Within r2SCAN meta-GGA, CrF4Pb in C2/m is found to have a polycrystalline shear wave velocity of 1.911 km/s and a θD from the mean sound velocity of 255.1 K.